Calculated properties

Calculations on a Gd atom occupying a Sc lattice site in monoclinic ScAl7N8 in Cm, monoclinic (an ordered alloy) with DD-RSH-CAM (remark: this charge state isn't settled) yield a distance from the Gd atom to its nearest neighbour, N (charge +2) of 2.14 Å and a displacement of the Gd atom from the lattice site (charge +2) of 0.15 Å.